Al2BaNb2O12Sr3 in No. 107 by SevenNet-l3i5 (machine-learned potential) (remark: doubtful: the cell and its end members may not have kept one structure) → mixing energy relative to Sr2AlNbO6 and Ba2AlNbO6 in the P4/mmm structure 2.116 meV atom⁻¹